## AcVO4 (P21/c)
r²SCAN+U results
incompressibility: 98 GPa

## SrRu3O9 (P21/m)
r²SCAN results
incompressibility: 126 GPa